Task: estimate the transition-state theory on ωB97M-V//r²SCAN+rVV10 result for the reaction O-[C4H12NSi]* + HfCp2Cl2 → O-Hf(C5H5)2Cl* + [C4H12NSi]Cl (HfCp2Cl2 = dichlorobis(cyclopentadienyl)hafnium) at a full inhibitor layer of bis(dimethylamino)dimethylsilane (bound by SiMe2(NMe2)2 + H* → SiC4H12N* + C2H7N; 1.7 per nm²) on amorphous HfO2 with 6.7 OH per nm² (1.19 nm² cell, gas at 10 Pa) (remark: not checked against measurements; from a constrained structure, not a true saddle; one patch of a glass that a learned potential made; with estimated vibrations).
Answer: log10 of the rate constant of the reaction from the adsorbed state in s⁻¹ (250 °C) -22.2

Task: estimate the transition-state theory on optB88-vdW//r²SCAN+rVV10 result for the reaction O-H* + Mo(MeCp)(CO)2(NO) → O-Mo(CO)2(NO)* + MeCpH (Mo(MeCp)(CO)2(NO) = dicarbonyl(methylcyclopentadienyl)(nitrosyl)molybdenum) at a full inhibitor layer of aniline (bound by aniline + OH* → C6H6N* + H2O; 4.5 per nm²) on amorphous Al₂O₃ with 7.2 OH/nm² (1.11 nm² cell, gas at 10 Pa) (remark: not checked against measurements; from a constrained structure, not a true saddle; one patch of a glass that a learned potential made; the slab has a lower form; with estimated vibrations).
Answer: log10 of the rate constant of the reaction from the adsorbed state in s⁻¹ (250 °C) -61.7

Task: estimate the transition-state theory on optB88-vdW//r²SCAN+rVV10 result for the reaction Ru(dmbd)(CO)3 → C9H9O3Ru* + H* (by C-H scission; Ru(dmbd)(CO)3 = tricarbonyl(2,3-dimethylbutadiene)ruthenium) at a full inhibitor layer of butylphosphonic acid (bound by BuPO3H2 → PC4H10O3* + ½ H2; 5.7 per nm²) on bare ruthenium(0001) (1.57 nm² cell, gas at 10 Pa) (remark: not checked against measurements; a structure isn't fully relaxed; a surface atom is drawn up, over an unknown barrier; from a constrained structure, not a true saddle; the reference layer relaxed to a lower form; with estimated vibrations).
Answer: log10 of the rate constant of the reaction from the adsorbed state in s⁻¹ (250 °C) -63.5

Task: estimate the transition-state theory on rev-vdW-DF2//r²SCAN+rVV10 result for the reaction O-H* + HfCp(OMe)3 → O-Hf(OMe)3* + CpH (HfCp(OMe)3 = (cyclopentadienyl)trimethoxohafnium) on amorphous SiO₂ with a methylated surface, used as a model of SiOCH, having 2.8 Si-CH₃ and 1.4 OH per square nanometer (1.45 nm² cell, gas at 10 Pa) (remark: this method missed its lab check on sticking probabilities; one patch of a glass that a learned potential made; the slab may have a lower form; with estimated vibrations).
Answer: log10 of the rate constant of the reaction from the adsorbed state in s⁻¹ (250 °C) 5.8

Task: estimate the transition-state theory on ωB97M-V//r²SCAN+rVV10 result for the reaction Hf(NMe2)4 → HfC8H24N4* (in which the surface's N-Si bond parts; Hf(NMe2)4 = tetrakis(dimethylamido)hafnium) on amorphous Si3N4 with 4.3 NH2 and 4.3 NH per nm² (1.16 nm² cell, gas at 10 Pa) (remark: r2SCAN+rVV10 missed its lab check on sticking probabilities; its edge-sharing tetrahedra may be unusually reactive; one patch of a glass that a learned potential made; the adsorbed molecule has a nearly broken bond; the slab has a lower form; with estimated vibrations).
Answer: log10 of the rate constant of the reaction from the adsorbed state in s⁻¹ (250 °C) 0.1

Q: What does transition-state theory on rev-vdW-DF2//r²SCAN+rVV10 give for the reaction Hf(NMe2)4 → Hf(NMe2)3* + NMe2* (Hf(NMe2)4 = tetrakis(dimethylamido)hafnium) at a full inhibitor layer of hexanethiol (bound by HexSH → C6H13S* + ½ H2; 6.1 per nm²), less one molecule per cell, on bare W(110) (1.48 nm² cell, gas at 10 Pa) (remark: not checked against measurements; from a constrained structure, not a true saddle; the reference layer relaxed to a lower form; with estimated vibrations)?
A: The log10 of the rate constant of the reaction from the adsorbed state in s⁻¹ (250 °C) is -62.2.